[SevenNet-l3i5 (machine-learned potential)] Hf4CN (1 0 0) surface [#65], 3.8 Å thick film: surface energy = 1.7 J/m²
[WC] MnP-type NiSi [Pnma], (100) surface, 10.3 Å film: near-Fermi-level density of states (DOS, window half-width ≈ 0.2 eV) = 0.385 states/eV per atom
[DFT (PBE)] YLa (11-20) surface [#156], 3.7 Å thick film: workfunction = 2.8 eV
[PBE+D3(BJ)] black arsenic, isolated sheet, number of layers: 5: cleavage energy Ecl = 0.7 J/m²
[PET-OMat-S (machine-learned potential)] ordered Ga0.25Al0.75P [#1], neutral P vacancy (V_P) (site 2 of 4), supercell size: 32 atoms, reference: pure elements: formation enthalpy = 3.7 eV
[DFT (PBEsol)] Sc2GeSiO7 [#8]: electron band mass = 2.21 mₑ
[DFT (PBEsol)] AsNbS4 [Cm], sheet, 2 layers (remark: doubtful): workfunction = 6.0 eV
[DFT (PBEsol)] Al3GaPAs3 [#160], Zn on the Ga site (Zn_Ga), 1 out of 4 (remark: doubtful: it includes the strain energy of another functional's geometry): substitution energy = 0.9 eV